## Pd(111)/rutile-structured TiO₂(101)
r²SCAN+rVV10 results
spacing: 1.91 Å

## Pnma BaCu2S2(101) on Fd-3m Ge(111)
r²SCAN+rVV10 with HSE06 band edges results
valence offset (film less substrate): -1.02 eV
conduction offset (film less substrate): 0.339 eV